Computed values

* a-B₀.₄₈Si₀.₃₇Ge₀.₁₅O₁.₇₆: r2SCAN with HSE06's shift (remark: a learned potential made the glass) calculated Tauc optical gap 6.78 eV, n(633 nm) 1.479
* a-Al₀.₇₈Ti₀.₂₂O₁.₆₁: r2SCAN with HSE06's shift (remark: a learned potential made the glass) calculated Tauc optical gap 4.45 eV, n(633 nm) 1.852
* a-Nb₀.₄₅Ti₀.₃₁Al₀.₂₄O₂.₁₀₅: r2SCAN with HSE06's shift (remark: a learned potential made the glass) calculated Tauc optical gap 4.22 eV, n(633 nm) 2.130
* amorphous Al78Mg22 oxide: r2SCAN with HSE06's shift (remark: a learned potential made the glass) calculated Tauc optical gap 5.24 eV, n(633 nm) 1.664
* a-Sn₀.₆₉Al₀.₃₁O₁.₈₄₅: r2SCAN with HSE06's shift (remark: a learned potential made the glass) calculated Tauc optical gap 2.72 eV, n(633 nm) 1.979
* a-Si₀.₅₂Al₀.₃₄B₀.₁₄OxNy (N/(N+O) = 0.45): r2SCAN with HSE06's shift (remark: a learned potential made the glass) calculated Tauc optical gap 5.10 eV, n(633 nm) 1.772
* a-Hf₀.₄₅Zr₀.₂₉Al₀.₁₆Si₀.₁O₁.₉₂: r2SCAN with HSE06's shift (remark: a learned potential made the glass) calculated Tauc optical gap 5.36 eV, n(633 nm) 2.016
* a-Ge₂₈Sb₃₄Te₃₈: r2SCAN with HSE06's shift (remark: a learned potential made the glass; this method failed a lab check: Tauc gap, between like materials) calculated Tauc optical gap 0.307 eV
* a-Si₀.₅₆Al₀.₄₄O₁.₇₈: r2SCAN with HSE06's shift (remark: a learned potential made the glass) calculated Tauc optical gap 6.46 eV, n(633 nm) 1.535
* a-Si₀.₉₂Al₀.₀₈OxNy (N/(N+O) = 0.77): r2SCAN with HSE06's shift (remark: a learned potential made the glass) calculated Tauc optical gap 4.79 eV, n(633 nm) 1.949
* a-Si₀.₇₃Ba₀.₂₇OxNy (N/(N+O) = 0.22): r2SCAN with HSE06's shift (remark: a learned potential made the glass) calculated Tauc optical gap 5.32 eV, n(633 nm) 1.693
* a-Ti₀.₈₉Ta₀.₁₁O₂.₀₅₅: r2SCAN with HSE06's shift (remark: a learned potential made the glass) calculated Tauc optical gap 4.09 eV, n(633 nm) 2.397
* a-As₁₇Ge₃₅Se₄₈: r2SCAN with HSE06's shift (remark: a learned potential made the glass; this method failed a lab check: Tauc gap, between like materials) calculated Tauc optical gap 1.07 eV
* a-Al₀.₅₉Zr₀.₂₆Hf₀.₁Y₀.₀₅O₁.₆₈: r2SCAN with HSE06's shift (remark: a learned potential made the glass) calculated Tauc optical gap 5.47 eV, n(633 nm) 1.884
* a-La₀.₇₆Ba₀.₁₈Hf₀.₀₆O₁.₄₄: r2SCAN with HSE06's shift (remark: a learned potential made the glass) calculated Tauc optical gap 4.78 eV, n(633 nm) 2.046
* a-Ge₂₆S₃₆Sb₃₈: r2SCAN with HSE06's shift (remark: a learned potential made the glass; this method failed a lab check: Tauc gap, between like materials) calculated Tauc optical gap 0.425 eV